Computed values

According to HSE, gold at the aluminum position (Au_Al) in AlN (charge +1, spin 3/2, about C3v symmetry, nucleus: Al with 4 N at 1.88 to 1.89 Å, 3.14 Å from the atom with the most spin, mean of 3 alike) (remark: the isotropic part lacks core polarization) has a smallest-magnitude principal value of the ²⁷Al hyperfine tensor of -2.18 MHz, an intermediate-magnitude principal component of A(²⁷Al) of -3.26 MHz and a principal ²⁷Al hyperfine coupling of largest magnitude of -3.70 MHz.